[MACE-MPA-0 (machine-learned potential)] La4Zn4Al3In [Pm, monoclinic]: polycrystalline transverse sound velocity = 2.284 km/s, Debye temperature derived from elastic moduli = 261.9 K
[PBEsol] TiNb2Mn3 [P4/mmm]: polycrystalline transverse sound velocity = 3.284 km/s, Debye temperature derived from elastic moduli = 460.3 K